Computed values

* wurtzite Al0.83Sc0.17N doped with 16.7% In on the cation sites, σ = 0, single SQS configuration, Al32Sc8In8N48: DFT-HSE06 (remark: not checked against measurements) lattice constant a 3.245 Å, lattice constant c 5.141 Å
* layer of adsorbed CO on Si/Ti-terminated C54-phase TiSi2(131) (lattice parameters a < b < c), supercell area of 1.11 nm²: rev-vdW-DF2 work function (7.2 per nm²) 5.76 eV, mean Bader charge per adsorbate (7.2 per nm²) -0.34 e, work function (9.0 per nm²) 6.08 eV, mean Bader charge per adsorbate (9.0 per nm²) -0.39 e, work function (10.9 per nm²) 6.08 eV, mean Bader charge per adsorbate (10.9 per nm²) -0.39 e
* Sr2TiO4 in the Ruddlesden-Popper structure, (001) film clamped to the lattice of SrVO3, space group I4/mmm, the ideal Ruddlesden-Popper cell's axes a ≤ b: DFT-PBEsol (remark: the same calculation in r2SCAN+rVV10 missed its lab check; r2SCAN+rVV10 missed a lab check of how strain shifts anatase's soft mode) soft-mode frequency along a 159 cm-1, soft-mode frequency along b 159 cm-1, soft-mode frequency along c 210 cm-1, soft-mode share of the ionic permittivity along a 0.51, soft-mode share of the ionic permittivity along b 0.51, soft-mode share of the ionic permittivity along c 0.35
* aqueous conversion of [Zn(C6H6O7)(H2O)3] (octahedral, singlet, ligand bound by 1 alcohol OH and 2 carboxyl O, protonated at carboxyl O and coordinated alcohol O) to [Zn(C6H6O7)(H2O)5] (octahedral, singlet, ligand bound by 1 carboxyl O, protonated at alcohol O and carboxyl O), balanced by liquid water; ligand, in any protonation state: citrate: PBE0-D3(BJ)/SMD//B3LYP-D4 with no outer waters (remark: not checked against measurements) standard Gibbs energy change at 25 °C 6.4 kJ/mol
* reaction Hf(N(CH3)2)4* → Hf(CH3NCH2)(N(CH3)2)3* + H* on Hf/N-terminated HfN(100): rev-vdW-DF2 (remark: this method puts whole depositions too far uphill; the program warned about an electronic state) reaction energy (each species adsorbed separately) -0.67 eV
* 4H-SiC(0001):H surface, neutral Ga atom on Si's site, cell area 0.98 nm²: HSE06-D3(BJ)//r2SCAN+rVV10 (remark: a state is metallic, and so sensitive to the k-mesh; its electronic state is in doubt; its k-points omit Γ, so the gap may be too wide) theoretical gap of the thin slab with its surface states (with Ga in the third atomic layer) 0.16 eV, highest occupied level of the slab (with Ga in the third atomic layer, relative to vacuum) -6.60 eV, lowest unoccupied level of the slab (with Ga in the third atomic layer, relative to vacuum) -6.44 eV, theoretical gap of the thin slab with its surface states (with Ga in the fifth atomic layer) 0.10 eV, highest occupied level of the slab (with Ga in the fifth atomic layer, relative to vacuum) -6.53 eV, lowest unoccupied level of the slab (with Ga in the fifth atomic layer, relative to vacuum) -6.43 eV
* amorphous In-Zn-O with In:Zn = 1:3, O atom (bonded to 2 In and 2 Zn; 3.15 Å from the defect) at interstitial H (charge -1; as a hydroxyl; nearest metals Zn at 2.2 Å, In at 2.4 Å, Zn at 2.5 Å, In at 2.6 Å and Zn at 2.6 Å): DFT-r2SCAN (remark: not checked against measurements; a learned potential made the glass; it may ionize in a larger cell; metals trap two of the electrons, and in HSE06 such forms are almost never as stable as charge +1; includes a lasting rearrangement of the glass; without the cell's charged background, about 0.2 eV higher per unit of positive charge; with the core hole its sign may differ) initial-state O 1s binding-energy shift (relative to its element's mean in the defect-free film) 0.31 eV, initial-state O 1s binding-energy shift (relative to the same atom without the defect) 0.28 eV
* bulk HfF4 crystal (C2/c), etch reaction HfF4(s) + THF(g) → HfF4(THF)(g): r2SCAN+rVV10 overall reaction energy per atom removed 1.62 eV
* a-InGaZnO4 (cooling rate 270 K/ps), Ga atom (bonded to 4 O; 3.50 Å from the defect) at an O vacancy holding two H (charge +2; as one H on metal and a hydroxyl; the missing O was bonded to 2 In and 1 Ga; nearest metals Ga at 1.8 Å, In at 2.4 Å, Zn at 2.9 Å, In at 3.0 Å and In at 3.7 Å): DFT-r2SCAN (remark: such values missed their lab check; a learned potential made the glass) quadrupole coupling C_Q of ⁷¹Ga 22.2 MHz, field-gradient asymmetry η 0.53
* In-Ga-Zn oxide (amorphous, 2:1:2 metal atomic ratio), Ga atom (bonded to 4 O; 3.71 Å from the defect) at interstitial H (charge -1; as a hydroxyl; nearest metals Zn at 2.3 Å, Ga at 2.5 Å, Ga at 2.5 Å, Zn at 2.6 Å and Zn at 2.8 Å): DFT-r2SCAN (remark: such values missed their lab check; a learned potential made the glass; metals trap two of the electrons, and in HSE06 such forms are almost never as stable as charge +1) quadrupole coupling C_Q of ⁷¹Ga -15.2 MHz, field-gradient asymmetry η 0.59
* hydroxylated monoclinic HfO2(-111) slab carrying 2.3 bridging and 2.3 terminal OH groups per square nanometer, band of the Hf-Cl stretch of Cl bonded to Hf (mixed with the skeletal bend at Hf bonded to three Cl and three O; skeletal bend at Hf bonded to Cl and six O; one mode per cell) at the reacting site before the step O-H* + O-HfCl3* → (O)2HfCl2* + HCl (earlier: HfCl4 binds at O-H and loses Cl as HCl), 1.3 nm² surface cell: DFT-PBEsol mean length of the stretching bonds 2.345 Å
* Σ37 (743)[-111] symmetric tilt grain boundary in CsCl-type NiAl: DFT-PBEsol (remark: not checked against measurements; a lower structure may exist; may depend on the cell's size) work of separation 3.33 J/m²